DFT results

When Cs2AgAmCl6 [Fm-3m] is calculated with r2SCAN+rVV10, the mean electron mass is 4.20 electron masses. When Fe₂Al [I4₁/amd] is calculated with r²SCAN, the absorption of a small sphere in water (400 to 700 nm) is 18 μm²/μm³ and the absorption of a small sphere in water (700 to 1350 nm) is 5.0 μm²/μm³.